Simulation summary

- InP, P–Sn defect pair (PIn–SnIn), charge +1, Cs symmetry: PBEsol at r2SCAN's lattice interatomic distance d_P–P from the defect P, averaged over 3 adjacent P atoms (single-k-point calculation, 64-site supercell) 2.267 angstrom